{"formula": "ordered Ge0.5Si2.5N4", "sg": "Pm, No. 6", "case": "+1% biaxial strain in the (001) plane", "xc": "DFT-PBEsol", "mean atomic volume [A^3/atom]": 10.9}
{"formula": "Co3NiSi8", "sg": "R-3m", "xc": "DFT (LDA)", "mean atomic volume [A^3/atom]": 12.3}
{"formula": "CrAl3O6", "sg": "R3", "case": "at 3 GPa", "xc": "SCAN", "calculated band gap Eg [eV]": 3.78}
{"formula": "BiFeS3", "sg": "R3m, No. 160", "xc": "revPBE", "electronic DOS in a window of about ±0.2 eV centered on the Fermi energy [states/eV per atom]": 0.681, "spin polarisation in the vicinity of the Fermi level [%]": -56.04, "largest local spin magnetic moment μ_spin [μB]": 2.510}